DFT results

DFT-r2SCAN run on Zr₂TiGeO₈ in C222, orthorhombic, neutral Zr-site vacancy (V_{Zr}), supercell of 48 atoms finished: average displacement of first-nearest-neighbor atoms away from the defect site = 0.167 Å, displacement d_max of the most displaced host atom = 0.388 Å
DFT-r2SCAN run on Mo₅CuAl₂ in P4̄m2, tetragonal, neutral Al-site vacancy (V_{Al}), supercell of 32 atoms finished: average displacement of first-nearest-neighbor atoms away from the defect site = -0.027 Å, displacement d_max of the most displaced host atom = 0.060 Å